First-principles data

otherwise clean Si(001)-2×1, reaction F* + H* → HF(g) (recombinative desorption) at facing atoms of two dimer rows (Si-F and Ge-H), 2.36 nm² cell by HSE06-D3(BJ)//r²SCAN+rVV10 (remark: r2SCAN+rVV10 missed its lab check on barriers; a bare dimer is flat rather than buckled in some state; a spin crossing wasn't calculated; a state with two lone dangling bonds may have a lower, spin-polarized form) → activation barrier 3.00 eV, reverse barrier (from the adsorbed products) 0.60 eV
4H-SiC(000-1) with H on all other sites, reaction GeH4(g) → GeH3* + H* (dissociative adsorption) at two neighbouring top atoms (bare C and bare C), 0.98 nm² supercell by HSE06-D3(BJ)//r²SCAN+rVV10 (remark: r2SCAN+rVV10 missed its lab check on barriers; a lower path may exist; a spin crossing wasn't calculated; its electronic state is in doubt; the saddle covers only part of the step) → activation barrier (from the adsorbed state) 0.10 eV, transition-state energy (relative to the separated reactants) -0.27 eV, reverse barrier 4.21 eV, overall barrier (largest rise from any state to a later one) 0.10 eV
H-terminated Ge(001)-(2×1), reaction H* + H* → H2(g) (recombinative desorption) at facing atoms of two dimer rows (Ge-H and Ge-H), 2.56 nm² supercell by r²SCAN+rVV10 (remark: this method missed its lab check on barriers) → activation barrier 2.13 eV, reverse barrier (from the adsorbed products) 0.49 eV
amorphous SiO2 with 4.1×10¹⁴ F atoms/cm², ligand transfer F* + AlH(CH3)2 → H* + AlF(CH3)2, which hands H to a top Si atom (originally bonded to 3 O and 1 F), 1.45 nm² supercell by RPBE//r²SCAN+rVV10 (remark: r2SCAN+rVV10 missed its lab check on barriers; a higher saddle may lie on the way; one patch of a glass that a learned potential made; the surface is metastable, as it has a lower form) → activation barrier (from the adsorbed state) 0.12 eV, transition-state energy (relative to the separated reactants) 0.18 eV, reverse barrier (from the adsorbed products) 0.60 eV, overall barrier (largest rise from any state to a later one, desorption included) 0.18 eV
β-Si3N4(0001) with F and NH coverages of 6.0 and 6.0 nm⁻², respectively, ligand transfer F* + HBr → Br* + HF, which hands Br to a top Si atom (originally bonded to 3 N and 1 F), 1.50 nm² supercell by ωB97M-V//r²SCAN+rVV10 with a CCSD(T) cluster correction (remark: r2SCAN+rVV10 missed its lab check on barriers) → activation barrier (from the adsorbed state) 2.40 eV, transition-state energy (relative to the separated reactants) 2.13 eV, reverse barrier (from the adsorbed products) 1.62 eV, overall barrier (largest rise from any state to a later one, desorption included) 2.40 eV
H/Si(110) at a coverage of one H on each first-layer Si, reaction Si-H* + AlMe3 → Si-AlMe2* + CH4 (ligand exchange on a hydrogen-ended surface), cell area 1.25 nm² by HSE06-D3(BJ)//r²SCAN+rVV10 with a ωB97M-V cluster correction (remark: not checked against measurements) → activation barrier (from the adsorbed state) 1.42 eV, transition-state energy (relative to the separated reactants) 0.92 eV, reverse barrier (from the adsorbed products) 1.69 eV, overall barrier (largest rise from any state to a later one, desorption included) 1.42 eV
hydroxylated α-Al2O3(0001), with 15.3 bridging OH per nm², reaction O-AlMeCl* + O3 → O-AlCl(CH2-OOOH)* (oxidant's insertion; following O-H* + AlMe2Cl → O-AlMeCl* + CH4; the grafted Al is bonded to one O and two OH of the surface), 1.37 nm² cell by rev-vdW-DF2//r²SCAN+rVV10 (remark: not checked against measurements; a barrierless path may exist; one determinant describes ozone poorly) → activation barrier (from the adsorbed state) 0.55 eV, transition-state energy (relative to the separated reactants) 0.07 eV, reverse barrier 2.16 eV, overall barrier (largest rise from any state to a later one) 0.55 eV